Simulation summary

Task: estimate the transition-state theory on rev-vdW-DF2//r2SCAN+rVV10 (no better than guessing on published processes) result for the initial uptake of (tert-butyl)phosphine with no inhibitor on bare Si(100), with buckled dimers (p(2×2)) versus amorphous Si3N4 with 4.3 NH2 and 4.3 NH per nm² (precursor gas at 10 Pa) (remark: this method missed its lab check on sticking probabilities; first steps on ideal surfaces, not a film's selectivity; one patch of a glass that a learned potential made; the limits are for a further step that takes 1 s or no time; the slab has a lower form; this approach missed its lab check on selectivity; uptake on bare Si may be too low).
Answer: lower limit of the log10 uptake rate ratio (bare Si/Si3N4) at 400 °C 11.5, lower limit of the log10 uptake rate ratio (bare Si/Si3N4) at 500 °C 9.6, lower limit of the log10 uptake rate ratio (bare Si/Si3N4) at 600 °C 8.6, upper bound of log₁₀ of the uptake rate on bare silicon relative to Si3N4 at 400 °C 18.0, upper bound of log₁₀ of the uptake rate on bare silicon relative to Si3N4 at 500 °C 16.4 and upper bound of log₁₀ of the uptake rate on bare silicon relative to Si3N4 at 600 °C 15.0